Simulation summary

| Formula | Symmetry | Case | Theory | Remark | Result |
|---|---|---|---|---|---|
| a single B adatom on Au(100) | - | - | transition-state theory on r2SCAN+rVV10 | this method missed its lab check on barriers; the saddle lies beneath the surface; the prefactor is assumed, and may be tenfold off | k$_{hop}$ per path along the easiest direction (T = 25 °C) 0.056 s⁻¹; k$_{hop}$ per path along the easiest direction (T = 100 °C) 46 s⁻¹; k$_{hop}$ per path along the easiest direction (T = 250 °C) 110000 s⁻¹; k$_{hop}$ per path along the easiest direction (T = 400 °C) 8.4e+06 s⁻¹ |
| tetragonal (P42/nmc) HfO2 with Y on 12.5% of the cation sites and compensating vacancies on 3.12% of the O sites | - | clamped to the polar phase's (001) plane at +2% biaxial strain, in its own lowest orientation, one quasi-random Hf28Y4O62 cell | HSE06 on r2SCAN+rVV10 geometries | not checked against measurements; the tetragonal cell is distorted, and is tetragonal only on average | theoretical electronic band gap (counting any defect levels) 5.8 eV |
| gaseous MoF4I2 | - | - | ωB97X-D3(BJ) | - | permanent dipole moment 0.00 D |
| α-alumina | R$\bar{3}$c | Hf–vacancy defect pair (Hf$_\text{Al}$–V$_\text{Al}$), charge -1, spin 1/2, about C1 symmetry, nucleus: Hf with 6 O at 1.89 to 2.23 Å, part of the defect, 7.06 Å from the atom with the most spin | DD-PBE0 on HSE06 geometries | the isotropic part lacks core polarization | isotropic component of the ¹⁷⁷Hf hyperfine tensor -0.04 MHz; ¹⁷⁷Hf anisotropic hyperfine parameter b (A∥ = a + 2b) 0.02 MHz |
| clean GaAs(110) surface | - | surface Ga atom (bonded to 2 As, and to 2 F of the adsorbate; 0.5 Å below the adsorbate-free surface's top heavy atom) beside reacted ClF3 (split into Cl (on As), F (on As) and 2 × F (on Ga)), adsorbed at an areal density of 0.74/nm² | r2SCAN ΔSCF on r2SCAN+rVV10 geometries | its lab check passed, but had no case like this; other products may be lower | ΔE$_{B}$(Ga 2p3/2) relative to the substrate line 0.43 eV; initial-state term of ΔE$_{B}$(Ga 2p3/2) relative to the substrate line -0.44 eV; final-state relaxation term in BE(Ga 2p3/2) − BE(substrate Ga 2p3/2) 0.87 eV |
| reaction OH* → H* + O* on Ru/Si-terminated CsCl-type RuSi(110) precovered with 10.3 O per nm² | - | A = 0.97 nm² | harmonic transition-state theory on optB88-vdW//rev-vdW-DF2 | the same calculation in rev-vdW-DF2 missed its lab check on clean surfaces' barriers; the surface itself rearranges; the layer rearranges into a lower form than its reference; the layer has a lower arrangement that the search missed; counts from the reactant's rearranged layer; may include a further rebuilding of the surface; the barrier may be too low, as DFT didn't follow the whole path | 200 °C forward rate constant, log10(k/s⁻¹) 1.6; 300 °C forward rate constant, log10(k/s⁻¹) 3.5; 400 °C forward rate constant, log10(k/s⁻¹) 4.9 |
| a single Cr adatom at an A step (with a square microfacet) of Ru(0001) | - | - | RPBE | the same calculation in r2SCAN+rVV10 missed its lab check on metal adatoms; functionals disagree on its spin | adsorption energy at the step foot, relative to the free atom (negative = bound) -3.554 eV |
| HfO$_{2}$ on InGa$_{3}$Zn$_{2}$O$_{8}$ (both amorphous) | - | Ga atom (bonded to 4 O at 1.76 to 1.89 Å; 2.8 Å from the defect's centre; 2.0 Å into the amorphous InGa3Zn2O8 from the interface) at an O vacancy with added F (charge +1; 1.1 Å into the amorphous InGa3Zn2O8 from the interface) in a stack | r2SCAN ΔSCF on HSE06 geometries | atoms' shifts narrowly missed their lab check; one small model of the interface; includes a wider rearrangement of the stack | Ga 2p chemical shift from the average binding energy in the bulk-like region of the amorphous InGa$_{3}$Zn$_{2}$O$_{8}$ in the absence of the defect -0.23 eV |
| trimethylsilylated α-cristobalite SiO$_{2}$(101) (2.4 OSiMe3/nm², 2.4 OH/nm²) | - | C atom (in a molecule with no bond to the surface; bonded to 3 H and C; one of 6 alike) of intact adsorbed Mo(NtBu)2(NMe2)2, adsorbed at an areal density of 0.61/nm² | r2SCAN+rVV10 | one of several forms of this termination | length of the C–H bond 1.09 Å; length of the C–C bond 1.53 Å; perpendicular height above the outermost heavy atom of the adsorbate-free substrate 3.3 Å |
| non-crystalline In–Ga–Zn oxide with [In]:[Ga]:[Zn] = 1:3:2 | - | O atom (neighbours Ga at 1.87 Å (which has 4 O), Zn at 2.02 Å (5 O), Zn at 2.04 Å (4 O)), pristine, quenched model 7, 1 eV broadening, energies calibrated against the measured ZnO peak | r2SCAN with a full core hole | not checked against measurements; a learned potential made the glass | O K-edge absorption cross section at the 1st of 6 peaks 1.34 Mb; maximum cross-section σ$_{max}$ of O K-edge absorption peak 2 of 6 0.74 Mb; O K-edge absorption cross section at the 3rd of 6 peaks 0.61 Mb; photoabsorption cross-section σ at O K-edge peak 4 of 6 0.56 Mb; photoabsorption cross-section σ at O K-edge peak 5 of 6 0.46 Mb; photoabsorption cross-section σ at O K-edge peak 6 of 6 0.46 Mb |
| HfSiO4 | I41/amd | N on O's site next to N on O's site, charge +1, spin 1/2, about C1 symmetry, nucleus: N with 1 N at 1.37 Å, 1 Si at 1.78 Å and 1 Hf at 2.14 Å, part of the defect and with the most spin | HSE06 | a lower, rearranged state exists | ¹⁴N isotropic hyperfine coupling constant 28.3 MHz; ¹⁴N anisotropic hyperfine constant b (A∥ = a + 2b) 31.2 MHz; C$_{Q}$(¹⁴N) -4.24 MHz; asymmetry parameter η 0.40; site spin magnetisation (Voronoi-cell integration) 0.607 electrons; net s-electron spin within the atom's projector augmented-wave sphere 0.017 electrons |
| wurtzite GaN with Ca on 8.33% of the cation sites and Nb on 4.17% of the cation sites | - | stress-free, one quasi-random Ga42Ca4Nb2N48 cell | r2SCAN+rVV10 | not checked against measurements | static dielectric tensor component ε$_{11}$ = ε$_{22}$ at constant strain (3 ∥ c) 10.38; ε$_{zz}$ (static, z ∥ c) at constant strain 11.61 |